When the Si–N bond-breaking reaction between NH2O⁻ and a cluster mimicking silicon nitride (Si(NH2)3-NHSiH3) under aqueous conditions (3 added explicit waters, c(etchant) = 1 mol/L, along the associative path) is calculated with ωB97M-V/C-PCM//B3LYP-D4 (remark: this method missed its lab check; in ωB97M-V/SMD it lies below a neighboring minimum, so is no barrier from that side), the Gibbs free energy of TS3 (Si-N bond cleavage) relative to the separated reactants at 25 °C is 50.6 kJ mol⁻¹. When the aqueous cleavage of the Si-N bond of Si(OH)3-N(SiH3)2 (a cluster model of silicon nitride) by NH2OH (by its O) (3 further explicit waters, etchant at 1 mol/L, associative path) is calculated with LC-ωPBE-D3(BJ)/SMD//B3LYP-D4 (remark: this method missed its lab check; in ωB97M-V/SMD it lies below a neighboring minimum, so is no barrier from that side), the Gibbs free energy of TS3 (Si-N bond cleavage) relative to the separated reactants at 25 °C is 63.0 kJ mol⁻¹. When Si-N hydrolysis in Si(NHSiH3)2F-NHSiH3 (SiN cluster model, aqueous, F⁻-assisted) (3 added explicit waters, c(etchant) = 1 mol/L, along the associative path) is calculated with PBE0-D3(BJ)/SMD//B3LYP-D4 (remark: this method missed its lab check; in ωB97M-V/SMD it lies below a neighboring minimum, so is no barrier from that side), the Gibbs free energy of TS3 (Si-N bond cleavage) relative to the separated reactants at 25 °C is 22.0 kJ mol⁻¹. We ran r2SCAN-D4/SMD//B3LYP-D4 on the aqueous cleavage of the Si-N bond of Si(NH2)3-NHSi(OH)3 (a cluster model of silicon nitride) by H3PO4 (3 further explicit waters, etchant at 1 mol/L, associative path) (remark: this method missed its lab check; in ωB97M-V/SMD it lies below a neighboring minimum, so is no barrier from that side) and found that its free energy of the third activated complex (H transfer) relative to the sum of the individual reactant free energies at 25 °C is -66.1 kJ mol⁻¹. When the reaction [Al(OH)3–OSi(OH)3]⁻(aq) + HF(aq) (Al–O cleavage, Al silicate cluster model) (3 added explicit waters, c(etchant) = 1 mol/L, via initial addition of the new group to the metal) is calculated with PBE0-D3(BJ)/SMD//B3LYP-D4 (remark: this method missed its lab check; in ωB97M-V/SMD it lies below a neighboring minimum, so is no barrier from that side; includes the metal's uptake of water; the metal may hold too few waters; forms with a further bridge, which can be much lower, were left out), the Gibbs free energy of TS3 (Al-O bond cleavage) relative to the separated reactants at 25 °C is 0.5 kJ mol⁻¹. When the aqueous cleavage of the Si-N bond of Si(OSiH3)3-NHSiH3 (a cluster model of silicon oxynitride) by OH⁻ (3 further explicit waters, etchant at 1 mol/L, associative path) is calculated with ωB97M-V/C-PCM//B3LYP-D4 (remark: this method missed its lab check; in ωB97M-V/SMD it lies below a neighboring minimum, so is no barrier from that side), the Gibbs free energy of TS3 (Si-N bond cleavage and H transfer) relative to the separated reactants at 25 °C is 17.4 kJ mol⁻¹. When the Ge-Ge bond oxidation by aqueous H2O2 in wet etching of germanium (modeled as a GeF3-GeH3 cluster) (multistep oxidation in 1 M etchant with 3 extra explicit solvent waters) is calculated with r2SCAN-D4/SMD//B3LYP-D4 (remark: this method missed its lab check; no saddle was found, so a constrained structure stands in for it), the Gibbs free energy of TS3 (Ge-O bond cleavage and H transfer) relative to the separated reactants at 25 °C is 53.5 kJ mol⁻¹. When Si–O scission in SiH3-OH by HF2⁻(aq) (3 added explicit waters, c(etchant) = 1 mol/L, along the associative path) is calculated with LC-ωPBE-D3(BJ)/SMD//B3LYP-D4 (remark: this method missed its lab check; no saddle was found, so a constrained structure stands in for it), the Gibbs free energy of TS3 (Si-O bond cleavage) relative to the separated reactants at 25 °C is 31.7 kJ mol⁻¹. We ran PBE0-D3(BJ)/SMD//B3LYP-D4 on the aqueous cleavage of the Si-O bond of Si(OH)2-O in the ring Si(OH)2O(SiH2O)2 (a cluster model of strained SiO2) by HF with H3O⁺ (3 further explicit waters, etchant at 1 mol/L, its parts already together, associative path) (remark: this method missed its lab check; in ωB97M-V/SMD it lies below a neighboring minimum, so is no barrier from that side) and found that its Gibbs free energy of TS3 (Si-O bond cleavage) relative to the separated reactants at 25 °C is 48.5 kJ mol⁻¹. When the reaction of the SiO2 model cluster SiF3-OSi(OH)3 with HF2⁻ and NH4⁺ in water that breaks the Si–O bond (reactants plus 3 explicit H2O, preformed etchant complex conc. 1 M, associative mechanism) is calculated with ωB97M-V/C-PCM//B3LYP-D4 (remark: this method missed its lab check; in ωB97M-V/SMD it lies below a neighboring minimum, so is no barrier from that side), the free energy of the third activated complex (H transfer) relative to the sum of the individual reactant free energies at 25 °C is -22.5 kJ mol⁻¹. We ran r2SCAN-D4/SMD//B3LYP-D4 on the aqueous cleavage of the Si-O bond of SiF3-OSO2OH (a cluster model of SiO2 in sulfuric acid) by F⁻ (3 added explicit waters, c(etchant) = 1 mol/L, along the associative path) (remark: this method missed its lab check; in ωB97M-V/SMD it lies below a neighboring minimum, so is no barrier from that side) and found that its G(TS3, 2 H transfers) − ΣG(isolated reactants) at 25 °C is -120.7 kJ mol⁻¹. When the aqueous cleavage of the Si-N bond of Si(NH2)2-NH in the ring Si(NH2)2NH(SiH2NH)2 (a cluster model of silicon nitride) by water (microsolvated by 3 additional waters, in pure water, associative channel) is calculated with ωB97M-V/SMD//B3LYP-D4 (remark: this method missed its lab check; in ωB97M-V/SMD it lies below a neighboring minimum, so is no barrier from that side), the Gibbs free energy of TS3 (Si-N bond cleavage and H transfer) relative to the separated reactants at 25 °C is 31.0 kJ mol⁻¹. When the aqueous cleavage of the Si-N bond of Si(OSi(OH)3)(OH)2-NHSiH3 (a cluster model of nitride with silica on it) by OH⁻ (3 added explicit waters, c(etchant) = 1 mol/L, along the associative path) is calculated with r2SCAN-D4/SMD//B3LYP-D4 (remark: this method missed its lab check; in ωB97M-V/SMD it lies below a neighboring minimum, so is no barrier from that side), the Gibbs free energy of TS3 (Si-N bond cleavage) relative to the separated reactants at 25 °C is -5.8 kJ mol⁻¹. We ran LC-ωPBE-D3(BJ)/SMD//B3LYP-D4 on the aqueous cleavage of the B-N bond of B(OH)2-NHBH2 (a cluster model of boron nitride) by acid hydrolysis with H3O⁺ (3 added explicit waters, c(etchant) = 1 mol/L, along the associative path) (remark: this method missed its lab check; in ωB97M-V/SMD it lies below a neighboring minimum, so is no barrier from that side; probably too high, as the hydronium must stay beside the bond) and found that its Gibbs free energy of TS3 (B-N bond cleavage and H transfer) relative to the separated reactants at 25 °C is 68.6 kJ mol⁻¹. We ran ωB97M-V/C-PCM//B3LYP-D4 on the aqueous cleavage of the Ge-O bond of Ge(OH)3-OGeH3 (a cluster model of GeO2) by H2O2 (keeping its O-O bond) (3 further explicit waters, etchant at 1 mol/L, associative path) (remark: this method missed its lab check; in ωB97M-V/SMD it lies below a neighboring minimum, so is no barrier from that side) and found that its free energy of the third activated complex (H transfer) relative to the sum of the individual reactant free energies at 25 °C is 47.1 kJ mol⁻¹. When the cleavage of the Si–O bond in the Sn silicate model cluster Si(OH)3-OSn(OH)3 by aqueous H3PO4 (3 added explicit waters, c(etchant) = 1 mol/L, along the associative path) is calculated with LC-ωPBE-D3(BJ)/SMD//B3LYP-D4 (remark: this method missed its lab check; in ωB97M-V/SMD it lies below a neighboring minimum, so is no barrier from that side; includes the metal's uptake of water; the metal may hold too few waters; forms with a further bridge, which can be much lower, were left out), the free energy of the third activated complex (H transfer) relative to the sum of the individual reactant free energies at 25 °C is 3.6 kJ mol⁻¹, the ΔG‡ of TS4 (H transfer) measured from the separated reactants at 25 °C is 4.2 kJ mol⁻¹ and the ΔG(TS5, Si-O breaking) at 25 °C relative to separated reactants is 5.0 kJ mol⁻¹.